Calculated properties

According to r2SCAN + T-matrix and Boltzmann transport, interstitial Co in α-Al2O3 [R-3c] (charge +1, 2 unpaired electrons, no free-carrier scattering, 1e20 defects/cm³) (remark: this method missed its lab check on dopants that give free carriers; the defect's scattering is probably a little low; leaves out scattering by the defect's spin or reorientation) has a lattice thermal conductivity perpendicular to the c axis at 300 K of 29.6 W/m·K and a c-axis lattice thermal conductivity κL at 300 K of 31.1 W/m·K.
According to r2SCAN + T-matrix and Boltzmann transport, the N vacancy in InN (indium nitride) (+1 charge state, 1 × 10²⁰ defects per cm³, excluding phonon scattering by free carriers) (remark: this method missed its lab check on dopants that give free carriers; the defect's scattering is probably a little low; a lower structure may have been missed; this charge state may not be the stable one) has a lattice thermal conductivity perpendicular to the c axis at 300 K of 39.4 W/m·K and a c-axis lattice thermal conductivity κL at 300 K of 41.9 W/m·K.
At the r2SCAN + T-matrix and Boltzmann transport level, the P interstitial (P_{i}) in GaN (gallium nitride) (defect conc. 1E20/cm³, zero charge, 1 unpaired e⁻, directional avg.) (remark: this method missed its lab check; leaves out scattering by the defect's spin or reorientation) shows a lattice thermal conductivity κL at 300 K for a boundary mean free path of 20 nm of 14.7 W/m·K, a lattice thermal conductivity κL at 300 K for a boundary mean free path of 100 nm of 30.1 W/m·K and a lattice thermal conductivity κL at 300 K for a boundary mean free path of 1000 nm of 54.5 W/m·K.
At the PBEsol (partly with r2SCAN force constants) + T-matrix and Boltzmann transport level, interstitial Au in wurtzite AlN [P63mc] (charge +1, no free-carrier scattering, 1e20 defects/cm³, averaged over directions) (remark: the same calculation in r2SCAN missed its lab check on dopants that give free carriers; the defect's scattering is probably a little low; rough, as an atom is too loosely held to be harmonic) shows a lattice thermal conductivity κL at 300 K for a boundary mean free path of 20 nm of 23.8 W/m·K, a lattice thermal conductivity κL at 300 K for a boundary mean free path of 100 nm of 43.1 W/m·K and a lattice thermal conductivity κL at 300 K for a boundary mean free path of 1000 nm of 59.3 W/m·K.
According to r2SCAN + T-matrix and Boltzmann transport, a N substitutional on O (NO) in bixbyite indium oxide [#206] (-1 charge state, 1 × 10²⁰ defects per cm³, excluding phonon scattering by free carriers) (remark: this method missed its lab check on dopants that give free carriers) has a κ_lat at 300 K with the defects modeled as pure mass disorder of 13.4 W/m·K.
At the PBEsol (partly with r2SCAN force constants) + T-matrix and Boltzmann transport level, a Pb substitutional on Si (PbSi) in β-silicon nitride [#176] (defect charge q = 0, orientation-averaged) (remark: the same calculation in r2SCAN missed its lab check; this method makes the pure crystal's conductivity far too high) shows a lattice thermal conductivity (LTC) with 1 × 10^17 defects/cm^3 at T = 300 K of 162 W/m·K, a phononic thermal conductivity at 300 K with 1 × 10¹⁸ defects per cubic centimeter of 152 W/m·K, a κph (T = 300 K, n_def = 1 × 10¹⁹ cm⁻³) of 112 W/m·K and a lattice thermal conductivity κL (300 K, 1e20 defects/cm³) of 45.5 W/m·K.
According to r2SCAN + T-matrix and Boltzmann transport, a Cr substitutional on C (CrC) in β-silicon carbide (Q = +2 e, N_unpaired = 2, Cr shifted off the lattice site (quasi-interstitial with adjacent vacancy), free-carrier scattering omitted, N_defect = 1 x 10^20 cm^-3) (remark: this method missed its lab check on dopants that give free carriers; leaves out scattering by the defect's spin or reorientation; may not be converged in the phonon mesh; rough, as a distortion around the defect is nearly unstable; the force constants are rough) has a κ_lat at 300 K with the defects modeled as pure mass disorder of 288 W/m·K.
At the r2SCAN + T-matrix and Boltzmann transport level, an Ir substitutional on Ga (IrGa) in beta-gallium oxide (oct. Ga site, uncharged, defect conc. 1E20/cm³, direction-averaged) (remark: this method missed its lab check) shows a κ_lat at 300 K with the defects modeled as pure mass disorder of 15.5 W/m·K and a lattice thermal conductivity at 300 K with defect scattering from force-constant changes only of 17.9 W/m·K.
According to PBEsol (partly with r2SCAN force constants) + T-matrix and Boltzmann transport, Sb on Zn's site in wurtzite ZnO [P63mc] (charge +2, 1 unpaired electron, no free-carrier scattering, 1e20 defects/cm³) (remark: the same calculation in r2SCAN missed its lab check on dopants that give free carriers; the defect's scattering is probably a little low; leaves out scattering by the defect's spin or reorientation) has a lattice thermal conductivity perpendicular to the c axis at 300 K of 21.5 W/m·K and a c-axis lattice thermal conductivity κL at 300 K of 21.8 W/m·K.
According to r2SCAN + T-matrix and Boltzmann transport, interstitial Fe in C [Fd-3m] (charge +2, no free-carrier scattering) (remark: this method missed its lab check on dopants that give free carriers) has a lattice thermal conductivity (LTC) with 1 × 10^17 defects/cm^3 at T = 300 K of 2300 W/m·K, a phononic thermal conductivity at 300 K with 1 × 10¹⁸ defects per cubic centimeter of 2040 W/m·K, a κph (T = 300 K, n_def = 1 × 10¹⁹ cm⁻³) of 1140 W/m·K and a lattice thermal conductivity κL (300 K, 1e20 defects/cm³) of 343 W/m·K.
At the r2SCAN + T-matrix and Boltzmann transport level, a substitutional Ni atom (NiGe) in Ge (germanium) (zero net charge) (remark: this method missed its lab check; rough, as its electronic state depends on the k-points) shows a lattice thermal conductivity (LTC) with 1 × 10^17 defects/cm^3 at T = 300 K of 59.0 W/m·K, a phononic thermal conductivity at 300 K with 1 × 10¹⁸ defects per cubic centimeter of 53.7 W/m·K, a κph (T = 300 K, n_def = 1 × 10¹⁹ cm⁻³) of 41.1 W/m·K, a lattice thermal conductivity κL (300 K, 1e20 defects/cm³) of 20.5 W/m·K and a phonon thermal conductivity at 300 K and a defect density of 1 × 10²¹ cm⁻³ of 5.75 W/m·K.
According to PBEsol (partly with r2SCAN force constants) + T-matrix and Boltzmann transport, a Be substitutional on Ga (BeGa) in ZnInGaO4 (indium gallium zinc oxide) [#160] (ordered host, defect charge +1, defect density 1E20/cm³, carrier scattering of phonons omitted, direction-averaged) (remark: the same calculation in r2SCAN missed its lab check on dopants that give free carriers; the defect's scattering is probably a little low; the real, disordered material conducts heat much less well) has a lattice thermal conductivity at 300 K with defect scattering from force-constant changes only of 17.2 W/m·K.